First-principles data

With rev-vdW-DF2, we obtain for the reaction N2H4* → 2 NH2* on Ru(0001) precovered with 1.9 (MeCp) per nm² (in-plane cell area 1.59 nm²) (remark: not checked against measurements) a ΔEr (each adsorbed species calculated separately) of -1.89 eV. With rev-vdW-DF2//r²SCAN+rVV10, we obtain for the reaction SiH2Cl* → SiH2* + Cl* (decomposition of an adsorbed fragment; the group's Cl moves to a surface Ge atom that is three or more bonds from its site, and its Si atom bonds to a surface Ge atom that is two bonds from its site) at the two atoms of one dimer (Ge-SiH2Cl and Ge-Cl) on otherwise clean Ge(001)-2×1 at ε∥ = +1.5% (A = 2.64 nm² per surface cell) (remark: not checked against measurements) an energy of reaction to the product, lowest-energy site found of 0.13 eV. Calculations on the reaction Si-N + CH3OH → Si-OCH3 + H-N of one molecule with one Si-N bond in amorphous Si2N2O (at one 1.73 Å bond picked for a low transition state, with the attacked Si bonded to 1 O and 3 N, and the leaving N to 3 Si at angles of 93° and 156° to the bond) with PBE0-D3(BJ) on r²SCAN+rVV10 geometries (remark: the same calculation in r2SCAN+rVV10 missed its lab check on reaction energies; a learned potential made the glass; the attacked bond doesn't fully break) yield a reaction energy relative to the gas-phase molecule and the pristine glass (negative = exothermic) of -0.07 eV. Calculations on CH₃CH(ads) → CH₃(ads) + CH(ads) on Ni₂Al₃(101̄1) with Al termination with r²SCAN+rVV10//rev-vdW-DF2 (remark: not checked against measurements) yield a ΔEr (each adsorbed species calculated separately) of -1.28 eV. With r²SCAN+rVV10//rev-vdW-DF2, we obtain for AlCl₂I* dissociation to AlCl₂* + I* on the (110) face of Al-terminated D0₂₃ (ZrAl3-type) ZrAl₃ (remark: this method puts whole depositions too far uphill) a ΔEr (each adsorbed species calculated separately) of -0.09 eV. With r²SCAN+rVV10//rev-vdW-DF2, we obtain for Si₃H₈* → SiH₃SiH₂* + SiH₃* on F-precovered, Si-terminated Mo₃Si(110) (14.8 F/nm²) (in-plane cell area 1.35 nm²) (remark: not checked against measurements; the surface itself rearranges; the layer rearranges into a lower form than its reference; it may split as it lands; the layer rearranges into a higher form than its reference, and a lower one may exist; the layer has a lower arrangement that the search missed; may include a further rebuilding of the surface) a ΔEr (each adsorbed species calculated separately) of -0.28 eV. With r²SCAN+rVV10//rev-vdW-DF2, we obtain for Mo(NH₃)P* → Mo(NH₃)* + P* on the Mo/N-terminated β-Mo₂N(001) surface (remark: this method puts whole depositions too far uphill) a ΔEr (each adsorbed species calculated separately) of 0.22 eV. Calculations on the reaction AlMe3 → AlMe2* + Me* (dissociative adsorption) on clean monoclinic WO₃(001) (A = 1.08 nm² per surface cell) with HSE06-D3(BJ)//r²SCAN+rVV10 (remark: not checked against measurements) yield a reaction energy ΔE, separated reactants → product of -0.44 eV. With rev-vdW-DF2//r²SCAN+rVV10, we obtain for the reaction AsH2C(CH3)3(g) → AsHC(CH3)3* + H* (dissociative adsorption) at the two atoms of one dimer (bare As and bare As) on clean InAs(001)(2×4)-β2 (at a top dimer, A_cell = 2.96 nm²) (remark: not checked against measurements) a reaction energy ΔE, separated reactants → product of -0.23 eV and an energy change from the separated reactants to the product, at the best site located of -0.79 eV. With HSE06-D3(BJ)//r²SCAN+rVV10, we obtain for the reaction H2Se(g) → SeH* + H* (dissociative adsorption; SeH goes to the Si adatom and H to the Si rest atom) at an adatom and the nearest rest atom (bare Si and bare Si) on clean Si(111)-2×2 adatom surface (A = 1.54 nm² per surface cell) (remark: not checked against measurements) a reaction energy ΔE, separated reactants → product of -2.56 eV. With r²SCAN+rVV10, we obtain for the reaction SH* → S* + H* (decomposition of an adsorbed fragment; the group's H moves to a surface As atom that is three or more bonds from its site, and its S atom bonds to a surface Ga atom that is two bonds from its site) at a threefold atom at the trench's edge and the dimer atom that it bears (Ga-SH and As-H) on otherwise clean GaAs(001)-β2(2×4) (2.55 nm² cell) (remark: not checked against measurements) a ΔrE of 0.70 eV. With RPBE//rev-vdW-DF2, we obtain for the reaction Rh(acac)(cod)* + O* → Rh(CH3C(O)CHC(CH2)O)(cod)* + OH* on Rh(100) (acac: acetylacetonate, cod: 1,5-cyclooctadiene) (remark: this method puts whole depositions too far uphill; a bond is so stretched that an adsorbate may be little more than its pieces) a ΔEr (each adsorbed species calculated separately) of -0.50 eV. With rev-vdW-DF2, we obtain for CNH* → CN* + H* on Si-terminated IrSi(011) (b < a < c) with 15.3 Si nm⁻² preadsorbed (in-plane cell area 1.57 nm²) (remark: not checked against measurements; the surface itself rearranges; an adsorbed state may be short-lived; the layer is metastable) a ΔEr (each adsorbed species calculated separately) of -0.38 eV. Calculations on the dissociation of adsorbed CH₂C(OH)CHCO into adsorbed CH₂C(O)CHCO and H on Pt(111) with optB88-vdW//rev-vdW-DF2 (remark: not checked against measurements) yield a ΔEr (each adsorbed species calculated separately) of 0.19 eV. Calculations on the etch step (*N)2(*NH)Si(OH) + H2O(g) + H2O(g) → (*N)(*NH)Si(OH)2 + *NH + H2O(g) (H2O breaking the Si-N back bond (to *N), with a second H2O as the proton's relay) on amorphous Si3N4 with 4.3 NH2 and 4.3 NH per nm² (at the Si that starts bonded to O at 1.64, N at 1.71, N at 1.79 and N at 1.86 Å, whose 1.86 Å bond breaks, 1.16 nm² cell) with r²SCAN+rVV10 (remark: not checked against measurements; its edge-sharing tetrahedra may be unusually reactive; one patch of a glass that a learned potential made; one site of one small amorphous model; the surface is metastable, as it has a lower form) yield a relative energy of the separated products (separated reactants = 0) of -1.88 eV. Calculations on the reaction Si2Cl6* → 2 SiCl3* on Mo/Si-terminated tetragonal MoSi2(110) with RPBE//rev-vdW-DF2 (remark: not checked against measurements) yield a ΔEr (each adsorbed species calculated separately) of -1.05 eV. Calculations on the reaction H2(g) + Cl* → H* + HCl(g) (exchange with a surface group; the molecule's H atom bonds to the surface group's Cl atom, and the rest of the molecule stays on the surface) at a surface Ga atom on otherwise clean GaP(110) (H* on a neighboring P, 1.25 nm² periodic cell) with r²SCAN+rVV10 (remark: not checked against measurements) yield a ΔE from infinitely separated reactants to infinitely separated products of 1.10 eV, a relative energy of the adsorbed product state before desorption (separated reactants = 0) of 0.57 eV and a gaseous product desorption energy of 0.53 eV. Calculations on the reaction Al(CH3CH(CH2)CH3)Cl2* → Al(CH3CH(CH2)CH3)Cl* + Cl* on Al/Cu-terminated η2-CuAl(001) (axes b < c < a) with rev-vdW-DF2 (remark: this method puts whole depositions too far uphill) yield a ΔEr (each adsorbed species calculated separately) of 0.25 eV. Calculations on the reaction O-BCl2* + H2O → O-BCl(OH)* + HCl (co-reactant's ligand exchange; following O-H* + BCl3 → O-BCl2* + HCl; the grafted B is bonded to two O of the surface) on hydroxylated HfO₂(1̄11) of the monoclinic phase, with 2.3 terminal and 2.3 bridging OH groups per nm² (in-plane supercell area of 1.31 nm²) with RPBE//r²SCAN+rVV10 (remark: not checked against measurements; other bonds change too; the reference surface relaxed to a lower form) yield a ΔE from infinitely separated reactants to infinitely separated products of -0.09 eV, a relative energy of the adsorbed product state before desorption (separated reactants = 0) of -0.04 eV and a gaseous product desorption energy of -0.04 eV. Calculations on the reaction O-Zr(NEtMe)3* + H2O + H2O → O-Zr(NEtMe)2(OH)* + HNEtMe + H2O (co-reactant's ligand exchange; following O-H* + Zr(NEtMe)4 → O-Zr(NEtMe)3* + HNEtMe; the grafted Zr is bonded to one O and one OH of the surface) on OH-terminated α-cristobalite SiO₂(101) with 4.9 OH nm⁻² as single silanols (in-plane supercell area of 1.63 nm²) with HSE06-D3(BJ)//r²SCAN+rVV10 (remark: not checked against measurements; other bonds change too) yield a ΔE from infinitely separated reactants to infinitely separated products of -1.55 eV, a relative energy of the adsorbed product state before desorption (separated reactants = 0) of -2.00 eV and an E_des of both gaseous products of 0.45 eV. Calculations on the reaction Si(SiH3)4(g) + H* → Si(SiH3)3* + SiH4(g) (exchange with a surface group; the two bonds swap partners) at a surface Ge atom next to Ge on H/Si(001)-(2×1) (A = 2.36 nm² per surface cell) with RPBE//r²SCAN+rVV10 (remark: not checked against measurements) yield a reaction energy after desorption of the gaseous product, relative to the separated reactants of 0.22 eV. With rev-vdW-DF2, we obtain for the transfer of one hydrogen atom from SiH₃Cl* to the surface, leaving SiH₂Cl*, on CoSi(100) (Co/Si-terminated, 4.3 preadsorbed PF₃/nm²) (in-plane cell area 1.17 nm²) (remark: not checked against measurements; it may split as it lands) a ΔEr (each adsorbed species calculated separately) of -0.02 eV. With optB88-vdW//rev-vdW-DF2, we obtain for SiH₃CH₃* → SiH₂CH₃* + H* on Si-precovered Ni/Si-terminated NiSi(111) (2.6 Si/nm²) (in-plane cell area 1.16 nm²) (remark: not checked against measurements) a ΔEr (each adsorbed species calculated separately) of -0.72 eV. Calculations on the reaction CH2C(CH2)NC* → CH2CCH2* + CN* on Ni-terminated δ-Ni2Si(100) (axes b < a < c) precovered with 7.6 Si per nm² (in-plane cell area 1.05 nm²) with optB88-vdW//rev-vdW-DF2 (remark: not checked against measurements) yield a ΔEr (each adsorbed species calculated separately) of 0.23 eV.